1. clean platinum (111) surface, ordered monolayer of the thiol C12H23F3S (R-SH → RS* + ½ H2, R = 12,12,12-trifluorododecyl), 4.28 molecules per nm², 2 per cell: rev-vdW-DF2 (remark: this kind of calculation missed its lab check) monolayer thickness (from the uncoated surface's top atom to the molecules', not counting H) 14.6 Å
2. hexagonal lanthanum oxide (space group #164), complex formed by O-site F and La-site Sr, charge +1, spin 1/2, on the O site with 6 La at a mean 2.73 Å, about C1 symmetry, nucleus: La with 7 O at 2.31 to 2.81 Å, 2.81 Å from the atom with the most spin: HSE (remark: a lower, rearranged state exists; the isotropic part lacks core polarization) principal ¹³⁹La hyperfine value (smallest in size) -10.1 MHz, principal ¹³⁹La hyperfine value (middle in size) -26.1 MHz, principal ¹³⁹La hyperfine value (largest in size) -26.8 MHz
3. cubic rhodium aluminide (RhAl) (space group #221), in tension along [100], other stresses relaxed: r²SCAN transverse strain (perpendicular to the load and to [010], at 15% tensile strain) -4.6 %, transverse strain (perpendicular to the load and to [010], at 17.5% tensile strain) -5.2 %, transverse strain (perpendicular to the load and to [010], at 20% tensile strain) -5.8 %, transverse strain (perpendicular to the load and to [010], at 22.5% tensile strain) -6.4 %, transverse strain (perpendicular to the load and to [010], at 25% tensile strain) -7.0 %
4. gaseous [InCl3]2, name: indium trichloride dimer: binary-encounter-Bethe (BEB) theory on G0W0 levels//ωB97X-D3(BJ) (remark: not checked against measurements) total electron-impact ionization cross section at 15 eV 3.12 Å², total electron-impact ionization cross section at 20 eV 9.51 Å², total electron-impact ionization cross section at 30 eV 17.8 Å², total electron-impact ionization cross section at 50 eV 24.9 Å², total electron-impact ionization cross section at 70 eV 26.4 Å², total electron-impact ionization cross section at 100 eV 25.7 Å²
5. HZO (HfZrO4) (space group #7), complex formed by Hf-site Sc and Hf-site W, an ordered alloy, in its lowest form at each charge: DD-r²SCAN (remark: not checked against measurements) lowest principal value of the elastic dipole (positive if it expands the crystal) (charge +1, Fermi level at the valence band top) -10.3 eV, middle principal value of the elastic dipole (positive if it expands the crystal) (charge +1, Fermi level at the valence band top) -6.7 eV, highest principal value of the elastic dipole (positive if it expands the crystal) (charge +1, Fermi level at the valence band top) -1.1 eV
6. missing oxygen atom with 2 added hydrogen atoms near the GaN(0001)/Al2O3 interface, 2.7 Å into the amorphous Al2O3 from interface 1, the Ga face, (0001), of GaN against Al2O3: HSE (remark: one site in one model; the passivant doesn't stay bonded at the defect) net spin moment (charge state +4) 0.00 μB
7. the gas-phase ligand exchange Sc(C2H5)Cl2 + Zn(C2H5)2 → Sc(C2H5)2Cl + Zn(C2H5)Cl: collision-limit rate theory on r²SCAN-D4//ωB97X-D3(BJ) (remark: not checked against measurements; no saddle was found, and the real rate may be far lower) log10 of an upper bound on the rate constant in cm³ molecule⁻¹ s⁻¹ (100 °C, high-pressure limit) -18.4, log10 of an upper bound on the rate constant in cm³ molecule⁻¹ s⁻¹ (200 °C, high-pressure limit) -16.6, log10 of an upper bound on the rate constant in cm³ molecule⁻¹ s⁻¹ (300 °C, high-pressure limit) -15.3, log10 of an upper bound on the rate constant in cm³ molecule⁻¹ s⁻¹ (400 °C, high-pressure limit) -14.5
8. cubic yttrium oxide, Y-site vanadium, on the Y site with 6 O neighbours at a mean 2.28 Å, net spin 1 μB at charge +3 and 0 μB at charge +2: r²SCAN (remark: one charge would lose its carrier to a band; from an extrapolated curve; such values missed their lab check) relaxation energy (charge +3, from the geometry of charge +2) 1.05 eV, Huang Rhys factor (charge +3, from the geometry of charge +2) 34
9. pristine Ru(0001), gain peak (mostly the antisymmetric deformation of CH3 bonded to N) in the infrared difference spectrum (after less before, reacting groups only, field normal to the surface, 20 cm-1 line width) of the step NMe2* → MeN=CH2* + H* (earlier: NMe2 is adsorbed alone), 1.0 nm² cell: r²SCAN+rVV10 (remark: such values missed their lab check in r2SCAN+rVV10; the product may have lower forms) harmonic wavenumber 1464 cm-1
10. amorphous In-Zn oxide (In:Zn = 5:1), In atom (bonded to 5 O; 3.82 Å from the defect) at interstitial H (charge +1; as a hydroxyl; nearest metals Zn at 2.5 Å, In at 2.6 Å, In at 2.7 Å, In at 2.9 Å and In at 3.1 Å): r²SCAN (remark: such values missed their lab check, which had only other elements; a learned potential made the glass) quadrupole coupling C_Q of ¹¹⁵In 159 MHz, field-gradient asymmetry η 0.49
11. HfO2 (space group Pca21), Ti on Hf's site next to interstitial H, charge -3, spin 1, about C1 symmetry, nucleus: Ti with 7 O at 2.18 to 2.41 Å, part of the defect and with the most spin: HSE (remark: transition-metal guests' couplings missed their lab check; much of the isotropic part may be the PAW potential's error; the electron may be partly the host's own; the orbital term is left out, and may be large) isotropic ⁴⁷Ti hyperfine coupling a 41.8 MHz
12. cubic hafnium nitride (HfN) (space group #225), I hopping between interstitial positions, at rest I takes a site of N and pushes that atom out, at the highest saddle for diffusion in three dimensions, I next to 4 N and 4 Hf, host N/Hf displaced off the lattice sites: r²SCAN shortest I-N distance 2.31 Å, shortest I-Hf distance 2.40 Å, distance of I from the nearest ideal Hf site (a vacated one) 1.25 Å, distance of I from the nearest vacated N site 1.5 Å